First-principles data

hexagonal cesium dithionate (Cs$_{2}$S$_{2}$O$_{6}$) [P6$_{3}$mc, No. 186], (0001) surface plane
functional: r²SCAN+rVV10
surface energy: 0.22 J/m²